DFT results

compound & space group & method & remark & result \\
\hline
ZnAlSbS & R3m, rhombohedral & r2SCAN+rVV10 & - & V/N 24.4 Å³/atom \\
La$_2$SnS$_4$ & Cc, monoclinic & r2SCAN+rVV10 & without LO-TO splitting & highest-frequency Γ mode without LO–TO splitting 281 cm-1 \\
Th$_4$Si$_3$Te$_2$ & P$\bar{6}$m2, hexagonal & r2SCAN & - & modulus of rigidity 38 GPa; modulus of elasticity in tension 99 GPa \\
Sr2CaPd2 & R-3 & r2SCAN & - & enthalpy of formation -0.57 eV per atom \\